Simulation summary

At the r²SCAN level, Ca$_{5}$Ni$_{2}$Sb in I4/mcm shows an absorption cross section per particle volume (C$_{abs}$/V) for a small sphere immersed in water, 400 to 700 nm of 21 μm²/μm³ and an absorption cross section per particle volume (C$_{abs}$/V) for a small sphere immersed in water, 700 to 1350 nm of 9.6 μm²/μm³.
At the r²SCAN level, LaCo$_{2}$ in P6/mmm shows an average partial charge on lanthanum by Bader partitioning of 1.40 e and an average partial charge on cobalt by Bader partitioning of -0.70 e.